Calculations on the reaction Ti-O + H2S → Ti-SH + H-O of one molecule with one Ti-O bond in amorphous TiO2 (at the bond with the lowest transition state found) with r²SCAN on r²SCAN+rVV10 geometries (remark: barely checked against measurements; a learned potential made the glass; probably about 0.2 eV too low, to judge by coupled cluster on molecules; the search is unsure in glasses with a metal; the molecule may have easier ways to react; the attacked bond doesn't fully break; includes the molecule's move from another atom, where it may react more easily) yield a barrier to reaction from the molecule's energetically most favourable state beside the bond of 0.40 eV.
With r²SCAN+rVV10, we obtain for the etch step (*Ge)GeCl3 → *GeCl + GeCl2(g) (GeCl2 leaving; once the site has reacted with 2 HCl) on slab of Ge(111) whose top-layer atoms are each capped with one H (computational cell spanning 1.25 nm² in the surface plane) (remark: may include the relief of strain in an etched pit) a length of the newly formed Ge–Cl bond in the product of 2.26 Å.
With HSE06-D3(BJ)//r²SCAN+rVV10, we obtain for the reaction AsH2C(CH3)3(g) + CH3* → AsHC(CH3)3* + CH4(g) (exchange with a surface group; the molecule's H atom bonds to the surface group's C atom, and the rest of the molecule stays on the surface) at a surface Ga atom on GaAs(001)-c(4×4)α, otherwise clean (with H on a neighbouring As, dimer in the middle of its block, 1.28 nm² surface cell) (remark: not checked against measurements) an adsorption energy of the reactant before it reacts (negative values mean binding) of -1.17 eV, a net reaction energy including product desorption, from separated reactants to separated products of -0.27 eV, an energy of reaction from isolated reactants to adsorbed products, before any product desorbs of -0.50 eV and an E_des of the gaseous product of 0.23 eV.
With DD-PBE0 on HSE06 geometries, we obtain for an Au-for-Ga substitution (Au_Ga) in GaN (charge 0, spin 1, about Cs symmetry, nucleus: Ga with 4 N at 1.93 to 1.95 Å, 3.34 Å from the atom with the most spin) (remark: the ground state is unsure) a C_Q(⁶⁹Ga) of 6.38 MHz and a net spin within the atom's Voronoi cell of 0.002 electrons.
With rev-vdW-DF2, we obtain for Al(iPr-amd)Cl adsorbed on Al/Cu-terminated η2-CuAl(001) (axes b < c < a) (iPr-amd: N,N'-diisopropylacetamidinate) an adsorbate Al–N bond length of 1.96 Å, a r_max(C–N), adsorbate-internal bonds of 1.58 Å and an adsorbate Al–Cl bond length of 2.15 Å.
With DFT (r2SCAN), we obtain for an O atom (bonded to 4 Zn; 3.44 Å from the defect) at an O vacancy (charge +2; the missing O was bonded to 1 In and 3 Zn; nearest metals Zn at 2.4 Å, In at 2.4 Å, Zn at 2.5 Å, Zn at 2.7 Å and Zn at 2.9 Å) in amorphous In-Zn oxide (In:Zn = 1:3) (remark: not checked against measurements; a learned potential made the glass; without the cell's charged background, about 0.2 eV higher per unit of positive charge; with the core hole its sign may differ) an O 1s binding energy shift without final-state effects, relative to the O average in the defect-free film of 0.89 eV and an O 1s BE shift (initial state only, same atom, defective minus pristine) of 0.29 eV.
Calculations on an O atom (bonded to 2 In and 1 Ga; 2.80 Å from the defect) at an O vacancy (charge 0; the missing O was bonded to 3 In; nearest metals In at 1.7 Å, In at 2.0 Å, In at 2.3 Å, Ga at 3.0 Å and Ga at 3.5 Å) in amorphous In-Ga-Zn-O (In:Ga:Zn = 3:2:1) with DFT (r2SCAN) (remark: such values missed their lab check; a learned potential made the glass) yield a ¹⁷O quadrupolar coupling constant C_Q of 4.84 MHz and a quadrupolar asymmetry of 0.48.
Calculations on the gas-phase ligand-exchange reaction Ti(CH₃)₂I₂ + Al(CH₃)₃ → Ti(CH₃)₃I + Al(CH₃)₂I with PBE0-D3(BJ)//ωB97X-D3(BJ) (remark: not checked against measurements) yield an enthalpy change from reactants to products at 298 K of 17.6 kJ mol⁻¹.